First-principles data

## lithium fluoride Li3F2 (space group R-3m)
r2SCAN+rVV10, for the best-conducting or the mean polarisation results
photon energy at which the imaginary part of the interband dielectric function reaches 1 (highest-conductivity polarization or polarization average): 11.19 eV
lowest plasmon energy ħω_p (highest-conductivity or averaged polarization): 3.55 eV

## sodium tantalum oxide Na3Ta12O31 (space group Pm)
r2SCAN, for the best-conducting or the mean polarisation results
photon energy at which the imaginary part of the interband dielectric function reaches 1 (highest-conductivity polarization or polarization average): 3.67 eV
lowest plasmon energy ħω_p (highest-conductivity or averaged polarization): 0.89 eV

## Sc3P2Te (space group P63/mmc)
r2SCAN, for the best-conducting or the mean polarisation results
photon energy at which the imaginary part of the interband dielectric function reaches 1 (highest-conductivity polarization or polarization average): 0.69 eV

## strontium tantalum niobium oxide Sr2TaNb4O9 (space group P4/mmm)
r2SCAN, for the best-conducting or the mean polarisation results
photon energy at which the imaginary part of the interband dielectric function reaches 1 (highest-conductivity polarization or polarization average): 0.65 eV

## antiperovskite Ca3GeN, wavelength: 633, thickness: 10
PBEsol, for the best-conducting or the mean polarisation results
photon energy at which the imaginary part of the interband dielectric function reaches 1 (highest-conductivity polarization or polarization average): 0.35 eV

## lanthanum scandium oxide LaSc2O4 (space group Cmcm)
r2SCAN, for the best-conducting or the mean polarisation results
photon energy at which the imaginary part of the interband dielectric function reaches 1 (highest-conductivity polarization or polarization average): 0.48 eV
lowest plasmon energy ħω_p (highest-conductivity or averaged polarization): 1.95 eV

## InSb2Te4 (space group R-3m), wavelength: 350, thickness: 10
r2SCAN+rVV10, for the best-conducting or the mean polarisation results
photon energy at which the imaginary part of the interband dielectric function reaches 1 (highest-conductivity polarization or polarization average): 0.33 eV

## rubidium indium antimonide Rb3In2Sb2 (space group Immm), wavelength: 555, thickness: 200
PBEsol, for the best-conducting or the mean polarisation results
photon energy at which the imaginary part of the interband dielectric function reaches 1 (highest-conductivity polarization or polarization average): 1.04 eV

## rhombohedral silver antimony ditelluride
r2SCAN, for the best-conducting or the mean polarisation results
photon energy at which the imaginary part of the interband dielectric function reaches 1 (highest-conductivity polarization or polarization average): 0.70 eV

## strontium bismuth oxide Sr6BiO8 (space group Fm-3m)
r2SCAN, for the best-conducting or the mean polarisation results
photon energy at which the imaginary part of the interband dielectric function reaches 1 (highest-conductivity polarization or polarization average): 2.40 eV
lowest plasmon energy ħω_p (highest-conductivity or averaged polarization): 0.61 eV

## La3B2N4 (space group Immm)
r2SCAN, for the best-conducting or the mean polarisation results
photon energy at which the imaginary part of the interband dielectric function reaches 1 (highest-conductivity polarization or polarization average): 0.40 eV

## thulium copper germanide TmCu2Ge2 (space group I4/mmm)
r2SCAN+rVV10, for the best-conducting or the mean polarisation results
photon energy at which the imaginary part of the interband dielectric function reaches 1 (highest-conductivity polarization or polarization average): 0.36 eV

## titanium ruthenium oxide TiRuO4 (space group Cmmm)
r2SCAN, for the best-conducting or the mean polarisation results
photon energy at which the imaginary part of the interband dielectric function reaches 1 (highest-conductivity polarization or polarization average): 0.41 eV

## samarium gold silicide SmAu2Si2 (space group I4/mmm)
r2SCAN, for the best-conducting or the mean polarisation results
photon energy at which the imaginary part of the interband dielectric function reaches 1 (highest-conductivity polarization or polarization average): 0.31 eV

## rock-salt thorium nitride
r2SCAN, for the best-conducting or the mean polarisation results
photon energy at which the imaginary part of the interband dielectric function reaches 1 (highest-conductivity polarization or polarization average): 1.28 eV
lowest plasmon energy ħω_p (highest-conductivity or averaged polarization): 2.72 eV

## Ho3InN (space group Pm-3m)
r2SCAN, for the best-conducting or the mean polarisation results
photon energy at which the imaginary part of the interband dielectric function reaches 1 (highest-conductivity polarization or polarization average): 1.15 eV
lowest plasmon energy ħω_p (highest-conductivity or averaged polarization): 0.76 eV

## In3Te2Se2 (space group C2/m)
r2SCAN+rVV10, for the best-conducting or the mean polarisation results
photon energy at which the imaginary part of the interband dielectric function reaches 1 (highest-conductivity polarization or polarization average): 0.39 eV

## Bi4InTe7 (space group P-3m1)
r2SCAN+rVV10, for the best-conducting or the mean polarisation results
photon energy at which the imaginary part of the interband dielectric function reaches 1 (highest-conductivity polarization or polarization average): 0.65 eV